First-principles data

bare (0001) face of ruthenium, reaction [CH2O3S]H* + RuO4 → [CH2O3S]ORuO2(OH)* at a full inhibitor layer of methanesulfonic acid (bound by MeSO3H → CH3SO3* + ½ H2; 5.7 per nm²), surface cell area 1.57 nm² by r2SCAN+rVV10 (remark: not checked against measurements; the adsorbed precursor is ionized, so this holds only at about one per cell) -> reaction barrier from the adsorbed state 1.31 eV
Ir(111) surface, no adsorbates or surface termination groups, reaction SiH2Cl* → SiH2* + Cl* (further dissociation; following SiH2Cl2 → SiH2Cl* + Cl*; the grafted Si is bonded to two Ir of the surface), 1.02 nm² supercell by r2SCAN+rVV10 (remark: not checked against measurements; a ligand had already left the adsorbed group, unlike in the equation; the starting fragment isn't quite the equation's) -> activation energy Ea 0.19 eV, reverse reaction barrier 0.18 eV
bare (110) face of molybdenum, reaction C6H5* + H2 → C6H6 + H* at a full inhibitor layer of benzenethiol (bound by PhSH → C6H5* + S* + ½ H2; 2.0 per nm²), surface cell area 1.54 nm² by r2SCAN+rVV10 (remark: this method missed its lab check on layers' densities and losses; a lower path may exist; the saddle may be that of another motion) -> reaction barrier from the adsorbed state 0.22 eV, TS energy relative to separated reactants 0.14 eV, largest barrier from any local minimum along the path 0.77 eV
H/Si(110) at a coverage of one H on every top-layer Si atom, etch step (*Si)(*SiH)2SiH + NH3(g) → (*Si)(*SiH)SiH(NH2) + *SiH2 (NH3 breaking the Si-Si chain bond), cell area 1.25 nm² by HSE06-D3(BJ)//r2SCAN+rVV10 (remark: r2SCAN+rVV10 missed its lab check on barriers) -> activation energy Ea with respect to the adsorbed reactant state 1.81 eV, barrier height relative to the separated reactants 1.65 eV, activation energy of the reverse reaction 1.02 eV, Ea,overall (largest value of later-state energy minus earlier-state energy) 1.81 eV
amorphous SiO2 with 4.1 OH per nm², reaction O-H* + HfCpCl3 → O-Hf(C5H5)Cl2* + HCl (HfCpCl3 = trichloro(cyclopentadienyl)hafnium), 1.45 nm² cell by HSE06-D3(BJ)//r2SCAN+rVV10 (remark: r2SCAN+rVV10 missed its lab check on barriers; a lower path may exist; one patch of a glass that a learned potential made; the slab has a lower form) -> reaction barrier from the adsorbed state 0.67 eV, TS energy relative to separated reactants -0.50 eV
adsorbate-free m-HfO2(-111), etch step *HfBr + HBr(g) → *HfBr-Br + H (on 1 O) (HBr splitting its H-Br bond; once the site has reacted with 1 HBr), 1.31 nm² supercell by r2SCAN+rVV10 (remark: not checked against measurements; the saddle may be that of another motion) -> E_act relative to an intermediate state 0.36 eV, TS energy relative to separated reactants -0.42 eV
otherwise unpassivated AlN(10-10) surface, reaction In(CH3)3(g) + NH2* → NH(In(CH3)2)* + CH4(g) (exchange with a surface group; the two bonds swap partners) at a surface Al atom, adjacent N-H group, surface supercell of 1.23 nm² by HSE06-D3(BJ)//r2SCAN+rVV10 (remark: not checked against measurements; the reference surface relaxed to a lower form; the surface rearranged as it relaxed) -> energy barrier measured from the adsorbed state 1.86 eV, transition state energy with respect to the isolated reactants -0.77 eV
bare Cu(111), reaction Mo(MeCp)(CO)2(NO) → Mo(MeCp)(CO)2* + NO* (Mo(MeCp)(CO)2(NO) = dicarbonyl(methylcyclopentadienyl)(nitrosyl)molybdenum), 0.88 nm² cell by optB88-vdW//r2SCAN+rVV10 (remark: r2SCAN+rVV10 missed its lab check on barriers; a structure isn't fully relaxed) -> reaction barrier from the adsorbed state 0.60 eV, TS energy relative to separated reactants -0.20 eV
otherwise H-covered Si0.5Ge0.5(001)-2×1, strained to the lattice of Si (−2.0%), reaction SiH2Cl2(g) → SiH2Cl* + Cl* (dissociative adsorption; SiH2Cl goes to the Ge atom and Cl to the Si atom) at the two atoms of one dimer (bare Si and bare Ge), 2.36 nm² cell by r2SCAN+rVV10 (remark: this method missed its lab check on barriers; a barrierless path may exist; one random arrangement of the alloy) -> energy barrier measured from the adsorbed state 0.14 eV, transition state energy with respect to the isolated reactants -0.26 eV, reverse reaction barrier 1.83 eV, overall kinetic barrier (largest cumulative energy climb between any state and a later one) 0.14 eV
Re(0001) whose terrace holds 1.0 Cl atoms per nm², etch step *Re + *Cl → ReCl(g) (the Re is an adatom, and takes Cl from the terrace), 1.05 nm² supercell by RPBE//r2SCAN+rVV10 (remark: not checked against measurements) -> energy barrier 0.57 eV, energy barrier of the back reaction from the adsorbed products 1.20 eV
otherwise hydrogen-covered (000-1) face of 4H-SiC, reaction H(g) + CH3* → CH4(g) (abstraction by a radical) at a surface C atom, H adsorbed on a neighboring C atom, simulation cell of 0.98 nm² by HSE06-D3(BJ)//r2SCAN+rVV10 (remark: r2SCAN+rVV10 missed its lab check on barriers) -> reaction barrier with respect to the adsorbed initial state 1.14 eV, ETS relative to the separated reactants 1.14 eV, back-reaction barrier from the surface-bound products 2.18 eV, overall barrier for reaction and desorption, taken as the largest uphill energy difference from any earlier to any later state 1.14 eV
clean Si(001)-2x1, one subsurface Sb just under the site, reaction PH3(g) → PH2* + H* (dissociative adsorption) at the two atoms of one dimer (bare Si and bare Si), 2.36 nm² supercell by HSE06-D3(BJ)//r2SCAN+rVV10 (remark: r2SCAN+rVV10 missed its lab check on barriers; its electronic state is in doubt) -> energy barrier measured from the adsorbed state 0.88 eV, transition state energy with respect to the isolated reactants -0.61 eV, reverse reaction barrier 1.68 eV
non-crystalline InGaZnO4 with 6.9 surface OH per nm², reaction O-H* + O-SiH2(NHtBu)* → (O)2SiH2* + tBuNH2 (later ligand exchange; following O-H* + SiH2(NHtBu)2 → O-SiH2(NHtBu)* + tBuNH2; the grafted Si is bonded to one O of the surface), 1.16 nm² supercell by RPBE//r2SCAN+rVV10 (remark: r2SCAN+rVV10 missed its lab check on barriers; may be largely strain; one patch of a glass that a learned potential made; the saddle covers only part of the step) -> activation energy Ea 0.58 eV, reverse barrier height with respect to the products in their adsorbed state -0.04 eV
a-Si3N4 with 4.3 NH2/nm² and 4.3 NH/nm², reaction MoF6 → MoF5* + F* (opening one of the surface's Si-N bonds), surface cell area 1.16 nm² by HSE06-D3(BJ)//r2SCAN+rVV10 (remark: r2SCAN+rVV10 missed its lab check on barriers; its edge-sharing tetrahedra may be unusually reactive; one patch of a glass that a learned potential made; the slab has a lower form) -> reaction barrier from the adsorbed state 0.59 eV, TS energy relative to separated reactants -0.56 eV
otherwise H-covered Ge(001)-2×1, reaction AsH3(g) → AsH2* + H* (dissociative adsorption) at the two atoms of one dimer (bare Ge and bare Ge), 2.56 nm² cell by rev-vdW-DF2//r2SCAN+rVV10 (remark: r2SCAN+rVV10 missed its lab check on barriers) -> energy barrier measured from the adsorbed state 0.67 eV, transition state energy with respect to the isolated reactants 0.06 eV, reverse reaction barrier 1.60 eV
clean Si0.75Ge0.25(001)-2×1, strained to the lattice of Si (−1.0%), reaction Si2H6(g) → Si2H5* + H* (dissociative adsorption) at the two atoms of one dimer (bare Ge and bare Ge), 2.36 nm² cell by r2SCAN+rVV10 (remark: this method missed its lab check on barriers; one random arrangement of the alloy) -> energy barrier measured from the adsorbed state 0.50 eV, transition state energy with respect to the isolated reactants -0.09 eV, reverse reaction barrier 1.81 eV, overall kinetic barrier (largest cumulative energy climb between any state and a later one) 0.50 eV